Calculations on Pd deposited on Rh(100) at 380 K and 0.5 ML/s with VASP (PBE) yield a terrace diffusion barrier of 0.694 eV, an activation barrier for downward interlayer transport of 0.729 eV, a log10 island density (cm^-2) of 12.92, an exposed seed area fraction after 1 ML of deposition of 25.2 % and a proportion of atoms entering the seed by place exchange of 0.0 %.
With VASP (PBE), we obtain for Pd/Pd(100) (T = 370 K, F = 0.02 ML/s) a terrace diffusion barrier of 0.737 eV, an activation barrier for downward interlayer transport of 0.901 eV, a log10 island density (cm^-2) of 12.73, an exposed seed area fraction after 1 ML of deposition of 31.0 % and a proportion of atoms entering the seed by place exchange of 0.0 %.
Calculations on Rh/Rh(100) (T = 750 K, F = 10 ML/s) with VASP (PBE) yield a terrace diffusion barrier of 0.800 eV, an activation barrier for downward interlayer transport of 1.03 eV, a log10 island density (cm^-2) of 12.31, an exposed seed area fraction after 1 ML of deposition of 21.2 % and a proportion of atoms entering the seed by place exchange of 0.0 %.
Calculations on Au deposited on Pd(100) at 400 K and 0.1 ML/s with VASP (PBE) yield a terrace diffusion barrier of 0.601 eV, an activation barrier for downward interlayer transport of 0.497 eV, a log10 island density (cm^-2) of 12.15, an exposed seed area fraction after 1 ML of deposition of 1.08 % and a proportion of atoms entering the seed by place exchange of 0.6 %.